Compound; Case; Functional; Remark; Result
unsaturated Ga bond with As_2O back-bonds near the interface of Al2O3 on cation-terminated In0.5Ga0.5As(001); 0.5 Å into the In0.5Ga0.5As from interface 2, the lower cation-terminated (001) face of In0.5Ga0.5As against Al2O3, total charge 0, reaction: Ga• + HCl → Ga-Cl + H; HISS; "one path at one site in one model; the dangling bond's spin starts on another atom; the released atom ends up bonded, not free; the products have a lower arrangement; not checked against measurements"; energy of the final state relative to the neutral dangling bond alone and HCl in the gas -1.05 eV
near-interface Si dangling bond (back bonds: 2 N, 1 O) in Si2N2O on Si(001); 3.5 Å into the amorphous Si2N2O from interface 1, total charge 0, reaction: Si• + HCl → Si-Cl + H; HISS; "one path at one site in one model; an end point may not be fully relaxed; the products have a lower arrangement; not checked against measurements"; energy of the final state relative to the neutral dangling bond alone and HCl in the gas 1.25 eV
a Si dangling bond (backed by three O) near the interface of SiO2 on Si0.75Ge0.25(001) strained to Si; 3.6 Å into the amorphous SiO2 from interface 2, total charge 0, reaction: Si• + HCl → Si-Cl + H; r²SCAN+rVV10; "one path at one site in one model; the released atom ends up bonded, not free; an end point may not be fully relaxed; not checked against measurements"; "energy of the final state relative to the neutral dangling bond alone and HCl in the gas -1.87 eV; reaction energy from separated reactants to separated products -0.62 eV"
Si dangling bond with three Si back-bonds in the near-interface region of Si(001) covered by HfO2; 0.7 Å into the Si from interface 2, the lower (001) face of Si against HfO2, total charge 0, reaction: Si• + HCl → Si-Cl + H; r²SCAN+rVV10; "one path at one site in one model; the released atom ends up bonded, not free; the products have a lower arrangement; not checked against measurements"; energy of the final state relative to the neutral dangling bond alone and HCl in the gas -1.16 eV